Calculated properties

* Na in place of Li at the 180° domain wall on (11-20) in R3c LiNbO3, the Y wall, charge 0, defect at (0.25, 0.25, 0.25) of the non-polar parent's rhombohedral cell, one defect per 82 Å² of wall: r2SCAN+rVV10 shortest bond of Na (at its best place at the wall) 2.16 Å, Bader charge of Na (at its best place at the wall) 0.86 e, shortest bond of Na (in its preferred domain) 2.15 Å, Bader charge of Na (in its preferred domain) 0.86 e